compound; case; functional; remark; result
Ge-doped m-Hf0.5Zr0.5O2 (space group P21/c), 3.12 cat.% Ge, with uncompensated O vacancies at 1.56% of O sites; stress-free, one quasi-random Zr16Hf15GeO63 cell; r²SCAN+rVV10; not checked against measurements; "average clamped static dielectric constant 18.5; average high-frequency dielectric constant ε∞ 4.79; minimum principal static dielectric constant (clamped, constant strain) 15.5; middle principal static relative permittivity at fixed strain 19.4; maximum principal value of the clamped static dielectric tensor (constant strain) 20.7"
Ga-substituted rutile TiO2 (8-f.u. supercell, 2 Ga_Ti, 1 oxygen vacancy); lowest arrangement found, (001) film at 0% biaxial strain, space group P1, the ideal rutile cell's axes a ≤ b, single domain at 0 K and fixed strain; DFT (PBEsol); "the same calculation in r2SCAN+rVV10 missed its lab check; functionals disagree on whether it's polar; the cell is polar, so this may be a frozen ferroelectric's response; undoped rutile TiO2 comes out much too soft"; "isotropic average of the static dielectric tensor 94.8; out-of-plane static dielectric constant 59.3; total (electronic + ionic) dielectric constant along a 95.9; static dielectric constant along b 129; c-axis static dielectric constant 59.4"
polar o-Hf0.5Zr0.5O2 with 6.25% of the cations replaced by Er and 1.56% of the O sites left vacant as compensation; (111) film at 0% biaxial strain, one quasi-random Hf15Zr15Er2O63 cell; r²SCAN+rVV10; not checked against measurements; "average clamped static dielectric constant 22.8; out-of-plane static dielectric constant at fixed strain 22.5; average high-frequency dielectric constant ε∞ 4.83; ε11^S (static, a = long axis) 19.8; static relative permittivity εr along the b axis at constant strain 24.1; clamped static relative permittivity along the polar axis c 24.5"
rutile TiO2 with 3 Ga for Ti and 3 Ta for Ti in 8 formula units; one quasi-random cell, stress-free, space group Imm2, the ideal rutile cell's axes a ≤ b, single domain at 0 K and fixed strain; DFT-LDA; "the same calculation in r2SCAN+rVV10 missed its lab check; undoped rutile TiO2 comes out much too soft"; "isotropic average of the static dielectric tensor 44.4; total (electronic + ionic) dielectric constant along a 51.1; static dielectric constant along b 51.1; c-axis static dielectric constant 31.1"